DFT results

## orthorhombic Ti<sub>2</sub>CSi (space group Imm2), (100) slab, 7.3 Å thick
LDA results
vacuum work function: 4.10 eV

## monoclinic HfZrTi<sub>2</sub>Si<sub>8</sub> (space group Cm)
PBEsol results
enthalpy of formation: -0.68 eV per atom

## Sr<sub>2</sub>NF (strontium nitride fluoride), (11-20)-oriented film, ~8 Å slab cut parallel to {110} of the cubic parent structure, with H occupying the outermost F sites
HSE06 results
electron affinity: 1.36 eV

## Ta2NbSi6 (space group C222), (001) surface, 19.8 Å film
MACE-MPA-0 (machine-learned potential) results
surface energy: 1.94 J/m2